First-principles data

single As-for-Si substitution 5.1 Å under the mixed Si–Ti termination of Ti$_{5}$Si$_{3}$(0001) by rev-vdW-DF2 (remark: this method missed its lab check on pure metals) -> substitution energy E$_{sub}$ with AsH$_{3}$ gas minus 3/2 H$_{2}$ as the As reservoir and solid Si as the Si reservoir -1.27 eV
Cl_Si defect in the topmost plane of the Si-terminated (011) surface of IrSi, indexed with b < a < c, Cl off-site after relaxation by BEEF-vdW on rescaled rev-vdW-DF2 geometries (remark: the same calculation in rev-vdW-DF2 missed its lab check on pure metals) -> substitution energy ΔE$_{sub}$ (Cl source: HCl gas minus 0.5 H$_{2}$, Si sink: solid Si) 1.25 eV
Ga in place of one Si atom 1.9 Å below the Si-terminated NbSi2(10-12) surface by BEEF-vdW on rescaled rev-vdW-DF2 geometries (remark: the same calculation in rev-vdW-DF2 missed its lab check on pure metals) -> substitution energy E$_{sub}$ with GaH$_{3}$ gas minus 3/2 H$_{2}$ as the Ga reservoir and solid Si as the Si reservoir -0.53 eV, impurity segregation energy, E(this site) − E(same site type 4.1 Å deep) 0.20 eV
Ni substituting for one Cu atom at a depth of 1.0 Å in Al-terminated θ-CuAl$_{2}$(001) by r²SCAN+rVV10 on rescaled rev-vdW-DF2 geometries (remark: the same calculation in rev-vdW-DF2 missed its lab check on pure metals) -> energy change on replacing one Cu with Ni (solid Cu and ferromagnetic solid Ni reservoirs) -1.05 eV, impurity segregation energy, E(this site) − E(same site type 3.5 Å deep) -0.03 eV
Cl_Ni in NiAl(100) (Al-terminated, site depth 4.3 Å) by RPBE on rescaled rev-vdW-DF2 geometries (remark: the same calculation in rev-vdW-DF2 missed its lab check on pure metals; the clean slab may be magnetic) -> substitutional defect formation energy E$_{f}$ (Cl source: gaseous HCl − ½ H$_{2}$, Ni sink: ferromagnetic solid Ni) 4.49 eV
CsCl-type RuSi(110) slab with one Sb-for-Si substitution 2.1 Å below its Ru/Si-terminated surface by BEEF-vdW on rescaled rev-vdW-DF2 geometries (remark: the same calculation in rev-vdW-DF2 missed its lab check on pure metals) -> substitution energy E$_{sub}$ with SbH$_{3}$ gas minus 3/2 H$_{2}$ as the Sb reservoir and solid Si as the Si reservoir 1.09 eV, impurity segregation energy, E(this site) − E(same site type 4.2 Å deep) -0.07 eV
P-substituted ZrSi$_{2}$(021) (Si-terminated, one Si → P, site depth 5.6 Å), axes c < a < b by rev-vdW-DF2 (remark: this method missed its lab check on pure metals) -> substitution energy E$_{sub}$ with PH$_{3}$ gas minus 3/2 H$_{2}$ as the P reservoir and solid Si as the Si reservoir -0.70 eV
K substituting for Ta in amorphous Ta$_{36}$Si$_{14}$N$_{50}$, site average by r²SCAN (remark: not checked against measurements; a learned potential made the glass; only 1 site gave a value) -> ΔE$_{sub}$, reference: bulk K, bulk Ta 2.90 eV
Cu_Si defect 0.3 Å beneath the Ni/Si-terminated (111) surface of NiSi, lattice parameters b < a < c by RPBE on rescaled rev-vdW-DF2 geometries (remark: the same calculation in rev-vdW-DF2 missed its lab check on pure metals) -> ΔE$_{sub}$ (Cu from Cu(s), Si to Si(s)) 0.93 eV, impurity segregation energy, E(this site) − E(same site type 4.9 Å deep) -0.20 eV
Hf_Ta in TaSi$_{2}$(10$\bar{1}$2) (Si-terminated, site depth 4.2 Å) by r²SCAN+rVV10 on rescaled rev-vdW-DF2 geometries (remark: the same calculation in rev-vdW-DF2 missed its lab check on pure metals) -> ΔE$_{sub}$ (Hf from Hf(s), Ta to Ta(s)) 0.05 eV
single W-for-Mo substitution 0.1 Å deep in the Mo/Si-terminated (110) slab of tetragonal MoSi$_{2}$ by BEEF-vdW on rescaled rev-vdW-DF2 geometries (remark: the same calculation in rev-vdW-DF2 missed its lab check on pure metals) -> ΔE$_{sub}$ (W from W(s), Mo to Mo(s)) 0.66 eV, impurity segregation energy, E(this site) − E(same site type 4.6 Å deep) 0.21 eV
iodine replacing one host atom in the outermost plane of the tungsten (110) surface, I moves off-site on relaxation by r²SCAN+rVV10 on rescaled rev-vdW-DF2 geometries (remark: the same calculation in rev-vdW-DF2 missed its lab check on pure metals) -> substitution energy ΔE$_{sub}$ (I source: HI gas minus 0.5 H$_{2}$, W sink: solid W) -1.26 eV, impurity segregation energy, E(this site) − E(same site type 4.4 Å deep) -6.46 eV
In in place of one W atom 3.1 Å below the Si-terminated tetragonal WSi2(112) surface by BEEF-vdW on rescaled rev-vdW-DF2 geometries (remark: the same calculation in rev-vdW-DF2 missed its lab check on pure metals; metastable, as a structure with a displaced host atom lies lower) -> substitution energy E$_{sub}$ with InH$_{3}$ gas minus 3/2 H$_{2}$ as the In reservoir and solid W as the W reservoir 1.71 eV, impurity segregation energy, E(this site) − E(same site type 5.1 Å deep) -0.57 eV
C_Si defect 3.8 Å beneath the Co/Si-terminated (110) surface of CoSi$_{2}$ by RPBE on rescaled rev-vdW-DF2 geometries (remark: the same calculation in rev-vdW-DF2 missed its lab check on pure metals) -> substitutional defect formation energy (μ_C from gaseous CH$_{4}$ minus 2 H$_{2}$, μ_Si from bulk solid Si) 4.08 eV
Rh(111) with one Rh atom 2.2 Å below the surface replaced by Si by RPBE on rescaled rev-vdW-DF2 geometries (remark: the same calculation in rev-vdW-DF2 missed its lab check on pure metals) -> ΔE$_{sub}$ (Si from Si(s), Rh to Rh(s)) -1.53 eV, impurity segregation energy, E(this site) − E(same site type 4.3 Å deep) -0.38 eV
Cu substituting for Ru in amorphous Ru$_{72}$B$_{28}$, site average by PBEsol on r²SCAN geometries (remark: not checked against measurements; a learned potential made the glass) -> ΔE$_{sub}$, reference: bulk Cu, bulk Ru 0.23 eV